Simulation summary

InScB2P4 [I-42m] by DFT-HSE06 (remark: doubtful: it includes the strain energy of another functional's geometry) → E_f -0.2 eV/atom
Mn6Bi3SeS2 [C2/m] by optB88-vdW (remark: doubtful: it includes the strain energy of another functional's geometry) → E_f 0.0 eV/atom
Cd2GeO4 [C2/m] by DFT-PBEsol → E_f -1.3 eV/atom
Zn2GaPN4 [I-4] by DFT-PBEsol → E_f -0.5 eV/atom
W2V2CN3 [Pm] by r2SCAN+rVV10 (remark: doubtful: it includes the strain energy of another functional's geometry) → E_f -0.6 eV/atom
CaZrCu2 [P4/mmm] by DFT-HSE06 (remark: doubtful: it includes the strain energy of another functional's geometry) → E_f 0.0 eV/atom
Fr5CuO2Se [P4/mmm] by DFT-PBEsol → E_f -1.0 eV/atom
Ag2CdSnS4 [I-42m] by DFT-PBEsol → E_f -0.4 eV/atom [experimental value: Ag2CdSnS4 (phase not stated): formation enthalpy = -383.3 kJ/mol (298 K)]